Simulation summary

Calculations on a Mn atom occupying a Cu lattice site (Mn(Cu)) in cubic Al6CuAg (Fm-3m) (1 in every 4 substituted) with DFT-r2SCAN yield a density of states within about 0.4 eV of the Fermi energy of 0.370 states/eV per atom, a net spin magnetisation per cell of 3.298 μB and a maximum atom-resolved spin moment of 3.534 μB.

With DFT-PBEsol, we obtain for a neutral H interstitial defect (H(i)) in tetragonal Ni2RuW (P4/mmm) (32-atom supercell, referenced to the pure elements) a formation energy E_f of 0.10 eV.

Calculations on orthorhombic Ni4Pt3 (Immm) with MACE-MPA-0 (machine-learned potential) yield a G_H of 84.47 GPa, an E_Hill of 224.8 GPa, a polycrystalline Poisson's ratio ν (Hill average) of 0.331, an isotropic aggregate V_P of 4.744 km/s, a S-wave velocity of the polycrystalline material of 2.385 km/s and a Debye temperature from elastic constants of 337.8 K.

With DFT-PBEsol, we obtain for the tetragonal U2SbN2 (100) surface (I4/mmm) (3.8 Å thick film) a magnetization M of 0.60 μ_B/atom.

With DFT-HSE06, we obtain for the trigonal Mo2TiSiC4 (11-20) surface (P3m1) (8.3 Å thick film) (remark: doubtful: this k-mesh is coarse for a metal) an IP of 4.36 eV.

Calculations on Pb substituting for Pd in PdSe2 (Pa-3) (1 in 8) with DFT-PBEsol yield a computed energy gap between occupied and unoccupied states of 0.000 eV.

With DFT-r2SCAN, we obtain for a neutral H interstitial defect (H(i)) in tetragonal Ga3Mo (P42/mnm) (32 atoms per supercell) a computed energy gap between occupied and unoccupied states of 0.000 eV.

Calculations on a (110) film of RhPt2Al3 (about 8 Å thick, with Cu for the outermost Al) with DFT-r2SCAN yield a density of states within about 0.2 eV of the Fermi energy of 0.415 states/eV per atom.

Calculations on orthorhombic copper germanium sulfide (Cmc21) with DFT-PBEsol yield a mean atomic volume of 17.9 Å³ per atom.

With DFT-r2SCAN, we obtain for monoclinic Sn2SiGeN4 (Cm) an average electronic part of the relative permittivity of 8.895 and a long-wavelength index of refraction (isotropic average) of 2.982.

Calculations on hexagonal Mo3TaS6Se2 (P-6m2) with PBEsol+DMFT yield a largest lasting magnetic moment of any d shell in the paramagnetic regime of 0.047 μB and a largest unscreened (instantaneous) d-shell local moment of 1.740 μB.

Calculations on a Ga atom occupying a Si lattice site (Ga(Si)) (site 2 of 2) in trigonal palladium silicide (P31m) (1 in every 9 substituted) with vdW-DF-C09 yield a density of states within about 0.4 eV of the Fermi energy of 0.256 states/eV per atom.

With DFT-r2SCAN, we obtain for a neutral F vacancy (V(F)) (6-fold site) in tetragonal HgCs2F5 (P4/mmm) (32-atom supercell, referenced to the pure elements) a formation energy E_f of 1.35 eV.

Calculations on monoclinic TaHf3S2Te5Se (Pm) with r²SCAN+D3(BJ) yield an E_form of -1.09 eV/atom.

With DFT-PBEsol, we obtain for an Ir atom occupying a Pd lattice site (Ir(Pd)) in orthorhombic PdMg2O4 (Cmmm) (1 in every 4 substituted) a substitutional energy of -0.04 eV.

With DFT-r2SCAN, we obtain for orthorhombic Mg2Pb2SnSe2Te3 (Imm2) an E_form of -0.72 eV/atom.